With GGA-PBEsol, we obtain for TiCuAl₄ (I4/mmm, #139) a mass density of 4.16 g/cm3, an E_hull (compound itself excluded from the hull) of 29 meV atom⁻¹ and a total density of states (TDOS) at E_F of 0.42 per eV per atom.
With r2SCAN+U, we obtain for MnTi₂GeO₆ (R3, #146) a MFP above which phonons contribute half of κ_L at 300 K from the Boltzmann transport equation with r²SCAN+U of 6.4 nm and a relative weight of four-phonon processes in the scattering of heat-conducting phonons at 300 K (r2SCAN+U Boltzmann transport) of 12.0 %.
Calculations on RbPbF3 (R3c) with HSE yield a theoretical bandgap of 5.21 eV.
With r²SCAN, we obtain for YGa₂N₃ (Cmc2₁, #36) an average volume per atom of 13.2 Å³/atom.
Calculations on Pb4MgSeS4 (I4/m) with r²SCAN yield a static ε_r of 141.0.
Calculations on Ag2CuPO4 (P1) with r2SCAN+rVV10 yield an elastic shear modulus of 23 GPa and a tensile modulus of 64 GPa.
With r²SCAN, we obtain for Y₈Pt₈O₂₇(111) surface (C2, #5) (remark: may be polar) a surface formation energy of 1.52 J m⁻².
Calculations on CaYIr₃Ga (R3m, #160) with r²SCAN yield a theoretical bandgap of 0.00 eV.
Calculations on ScV₅C₆ (C2/m, #12) with r²SCAN yield a magnetic moment per atom of 0.00 μB per atom.
Calculations on BeGeN₂ (P4̄m2, #115) with r²SCAN yield a heat of formation of -0.76 eV/atom.
Calculations on Mo with r²SCAN yield a magnetic moment per atom of 0.00 μB per atom.
Calculations on TiW₂Os (F4̄3m, #216) with r²SCAN yield a width of the hyperbolic energy window of 0.00 eV, a C* of 6, a perceptual lightness L* of 81, a red–green coordinate a* of 2, a b* component in CIE L*a*b* color space of 5 and a smallest principal plasma frequency ħω_p of 3.39 eV.
With Boltzmann equation in r2SCAN, we obtain for LaNdO₂Te (I4mm, #107) (temperature: 300) a r2SCAN direction-averaged lattice thermal conductivity κ_L at 300 K of 7.6 W/m·K, a smallest principal value of the lattice thermal conductivity tensor at 300 K from the Boltzmann transport equation with r²SCAN of 3.75 W/m·K, a max/min LTC anisotropy at 300 K (DFT-r2SCAN + BTE) of 2.54, an average phonon linewidth-to-frequency ratio at 300 K from the Boltzmann transport equation with r2SCAN of 1.45 % and a Wigner coherence term as a fraction of the total lattice thermal conductivity at 300 K (r2SCAN, Boltzmann transport) of 1.59 %.
Calculations on CaNd₂B₁₅H₂ (I4/mmm, #139) with r2SCAN, from the optical spectrum yield a free-carrier plasma frequency ω_p of 4.02 eV.
With r²SCAN, we obtain for LiCu₆In₃Hf₂O₁₂ (P3̄1m, #162) a magnetic moment per atom of 0.00 μB per atom.
With r²SCAN, we obtain for CoGaAl₂(011) surface (Cmcm, #63) a WF of 4.28 eV.
Calculations on CsCl-type TaW with revTPSS yield a heat of formation of -0.10 eV/atom.
With r2SCAN+rVV10, we obtain for Rb₂Ra₅Pd₂Te₂ (P3̄m1, #164) a magnetic moment per atom of 0.00 μB per atom.
With r²SCAN, we obtain for RbMo₃Te₃ (P6₃/m, #176) an average volume per atom of 28.7 Å³/atom.
With r²SCAN, we obtain for TiNbO₄(102) surface (P2₁2₁2, #18) a WF of 4.39 eV.
With r²SCAN, we obtain for Y2Ir3Cu (P63/mmc) a magnetic moment per atom of 0.00 μB per atom.
With PBEsol, harmonic, we obtain for Pr₂MgNiO₆ (R3̄, #148) (element: Ni) a PBEsol rms displacement of Ni along one axis at 298 K of 0.051 Å.
With Boltzmann equation in PET-MAD, on a structure that the potential relaxed and DFT didn't, we obtain for Cu₂ZnO₂ (P4₁2₁2, #92) (temperature: 300) a ratio of coherences' conductivity κ_C to total lattice thermal conductivity at 300 K (Boltzmann equation, machine-learned force field) of 6.00 %, a four-phonon scattering fraction for heat-carrying phonons at 300 K (BTE, MLIP) of 13.0 %, a phonon mean free path at which the normalized cumulative κ_L reaches 0.5 (BTE with an MLFF, T = 300 K) of 19.5 nm, a phonon thermal conductivity along a at 300 K from the BTE with MLIP force constants of 4.12 W/m·K, a κ_lat along the b axis at 300 K from the phonon Boltzmann equation with a machine-learned potential of 4.12 W/m·K and a c-axis lattice thermal conductivity at 300 K from the Boltzmann transport equation with a machine-learned potential of 4.89 W/m·K.
Calculations on Pd₅Au₇ (C2/m, #12) with r²SCAN yield an E_hull (compound itself excluded from the hull) of 1 meV atom⁻¹ and a total density of states (TDOS) at E_F of 0.26 per eV per atom.